Computed values

Q: What does rigid-ion Morse (force field) give for SrCa5O6 (space group C2/m)?
A: The G_VRH is 60.35 GPa, the polycrystalline Young's modulus (Hill) is 153.0 GPa, the Hill-averaged Poisson ratio is 0.268, the longitudinal acoustic velocity (polycrystalline average) is 7.117 km/s, the shear sound speed (polycrystalline) is 4.007 km/s and the elastic Debye temperature θD is 548.9 K.